First-principles data

- CoGa2 in Cmcm, (010) surface, 12.6 Å film: vdW-DF computed bandgap energy 0.00 eV
- Fe13Ge3 in Pm-3m, Co substituting for Ge, 1 in 6: GGA-PBEsol average DOS within approximately ±0.4 eV of the Fermi level 0.924 states/eV per atom, degree of spin polarisation around E$_F$ -5.80 %, M$_{tot}$ per cell 54.2 μB, max. atomic spin moment m$_s$ 2.439 μB
- tetragonal CoNi$_2$Zn in No. 139, (100) slab, 3.5-Å-thick slab: SOGGA total magnetic moment per atom 0.66 Bohr magnetons per atom
- Ag7AuSn in Imm2: vdW-DF2 ΔH$_f$ 0.02 eV/atom
- monoclinic Ca$_4$H$_3$F$_5$ in No. 6: N12 atomic volume 11.7 Å3/atom
- Fe6Pt3PdNi2 in P4/mmm, Cr substituting for Fe (site 1 of 3), 16.7% Cr: WC average DOS within approximately ±0.4 eV of the Fermi level 0.904 states/eV per atom, degree of spin polarisation around E$_F$ -27.13 %, M$_{tot}$ per cell 16.27 μB, max. atomic spin moment m$_s$ 2.827 μB
- trigonal TeP$_2$O$_6$F$_2$ in No. 147, neutral point defect O$_{\mathrm{i}}$, relative to the pure elements, supercell of 33 atoms: LDA (remark: doubtful: it includes the strain energy of another functional's geometry) formation enthalpy 1.19 eV
- cubic TiS$_2$, point defect Si$_{\mathrm{Ti}}$, substituted fraction x = 1/16: MACE-MPA-0+D3(BJ) (machine-learned potential) substitution energy E$_{sub}$ 2.53 eV
- Ti5Al2C2N in R-3m, Nb substituting for Ti (next to 3 C), 1 in 20: SOGGA average DOS within approximately ±0.4 eV of the Fermi level 0.385 states/eV per atom
- Au5Sn in C2/m: r²SCAN average distance d$_{avg}$ from Au to the 12 nearest atoms 2.966 angstrom
- orthorhombic Ag$_2$Cu$_3$Al$_8$ in No. 65, point defect Pt$_{\mathrm{Ag}}$, substituted fraction x = 1/4: GGA-PBEsol substitution energy E$_{sub}$ -2.67 eV
- monoclinic Mg$_4$Zn$_4$TeSe$_7$ in No. 6: HSE average distance d$_{avg}$ from Te to the 4 nearest atoms 2.678 angstrom, average distance d$_{avg}$ from Se to the 4 nearest atoms 2.530 angstrom
- tetragonal PdTl$_2$Br$_2$Cl$_4$ in No. 139, (100) slab, 13.9-Å-thick slab: HSE electron affinity (EA) 6.01 eV
- monoclinic Rh$_2$Ga$_5$ in No. 15: PET-OMAD-S (machine-learned potential) ΔH$_f$ -0.48 eV/atom
- rhombohedral CsRbHCl in No. 160, (11$\bar{2}$0) slab, 4.5-Å-thick slab: GGA-PBEsol computed bandgap energy 2.97 eV
- cubic Hf$_2$Ru$_6$C in No. 225: MACE-MPA-0 (machine-learned potential) atomic volume 14.4 Å3/atom
- orthorhombic Sc$_2$PdCuAl$_4$ in No. 38, point defect Ti$_{\mathrm{Sc}}$ (next to 10 Al and 3 Cu), substituted fraction x = 1/8: r²SCAN unit cell dimension a 6.626 angstrom, b-axis lattice constant 4.135 angstrom, unit cell dimension c 9.672 angstrom, average nearest-neighbor distance at the 13-coordinate dopant site 2.984 angstrom, change in average atomic volume -1.115 %
- Zr3TiSeTe7 in P3m1, I substituting for Te (site 6 of 7), 1 in 21: GGA-PBEsol (remark: doubtful: it includes the strain energy of another functional's geometry) substitution energy E$_{sub}$ -0.55 eV
- orthorhombic Pt$_6$Ag$_2$Zn in No. 69: r2SCAN+SOC (remark: doubtful: it includes the strain energy of another functional's geometry) ΔH$_f$ -0.10 eV/atom
- Pd6SnSb2 in P-62m, (10-10) surface, 6.4 Å film: WC (remark: doubtful: it includes the strain energy of another functional's geometry) surface energy per unit area 1.27 J/m^2
- monoclinic Pb$_4$SnS$_4$Se in No. 12, neutral point defect v$_{\mathrm{Pb}}$ (next to 6 S), 30-atom simulation cell: HSE computed largest energy gap near the Fermi level 0.545 eV, computed gap between the highest occupied and lowest unoccupied levels 0.000 eV
- Hf2VC3 in I4/mmm: SevenNet-0 (machine-learned potential) atomic volume 11.5 Å3/atom
- orthorhombic Nb$_4$Co$_2$Ag in No. 65: GGA-PBEsol bulk modulus 210 GPa
- Pt$_2$NiCu$_3$, (001) film, slab thickness of about 11 Å, indexed in the ordered cell, Cu atoms nearest the surface replaced with Ru: GGA-PBEsol nearest-neighbor distance averaged over all atoms 2.557 angstrom, distance between the outermost atomic planes 9.171 angstrom, d$_{NN}$ between a substituted site and the rest of the film 2.546 angstrom
- tetragonal Rh$_2$ZnIn$_2$ in No. 127: HSE average DOS within approximately ±0.4 eV of the Fermi level 0.324 states/eV per atom
- Zr3VS8 in R-3m, sheet, 2 layers: v2-sregTM average DOS within approximately ±0.2 eV of the Fermi level 0.297 states/eV per atom, degree of spin polarisation around E$_F$ 99.41 %, max. atomic spin moment m$_s$ 1.062 μB
- Mn4AlSnC2 in P-6m2, (11-20) surface, 7.3 Å film: r²SCAN (remark: not the ground state) average DOS within approximately ±0.2 eV of the Fermi level 0.409 states/eV per atom, degree of spin polarisation around E$_F$ -13.65 %, max. atomic spin moment m$_s$ 3.196 μB
- hexagonal Y$_3$RhPd$_2$Sn$_3$ in No. 189, (10$\bar{1}$0) slab, 19.5-Å-thick slab: HSE work function φ 3.16 eV
- tetragonal Au$_3$Ag$_2$ in No. 139: r²SCAN unit cell dimension a 2.910 angstrom, unit cell dimension c 20.57 angstrom
- monoclinic Co$_5$NiAg$_2$ in No. 8, neutral point defect v$_{\mathrm{Ag}}$ (next to 2 Ag and 11 Co), 24-atom simulation cell: r²SCAN average DOS within approximately ±0.4 eV of the Fermi level 0.886 states/eV per atom, degree of spin polarisation around E$_F$ -69.36 %, M$_{tot}$ per cell 30.05 μB, max. atomic spin moment m$_s$ 1.973 μB
- orthorhombic BaScCuTe$_3$ in No. 63: r²SCAN conduction-band effective mass 0.58 m0
- Ba3Rh2O7 in I4/mmm, neutral Ba vacancy (12-fold site), 24-atom cell: r²SCAN mean outward NN displacement Δr around the defect 0.040 angstrom, largest displacement of a host atom 0.138 angstrom